Calculated properties

According to TASK, BeMnTe2 (I-42d) (remark: not the ground state) has a maximum spin magnetic moment on a single atom of 4.488 μ_B and a hole effective mass mh* harmonically averaged over directions of 0.330 mₑ.
At the PBEsol+SOC level, NaAc2OsSe6 (Fm-3m) shows a density of states within about 0.2 eV of the Fermi energy of 0.888 states/eV per atom.